Simulation summary

Task: estimate the r2SCAN result for sulvanite-type Cu3Se4V (relaxed from Cmm2).
Answer: energy relative to the Imm2 structure -147.4 meV/atom

Task: estimate the LDA result for AgAlY (C2/m) (remark: doubtful: it includes the strain energy of another functional's geometry).
Answer: energy relative to the Imm2 structure 22.56 meV/atom

Task: estimate the mBEEF result for SnS (P63mc).
Answer: energy relative to the Imm2 structure 110.3 meV/atom

Q: What does rev-vdW-DF2 give for GaLaZn (C2/m) (remark: doubtful: it includes the strain energy of another functional's geometry)?
A: The energy relative to the Imm2 structure is -4.91 meV/atom.

Q: What does HSE06+D3(BJ) give for O4PtTi (C2/m) (remark: doubtful: it includes the strain energy of another functional's geometry)?
A: The energy relative to the Imm2 structure is 185.0 meV/atom.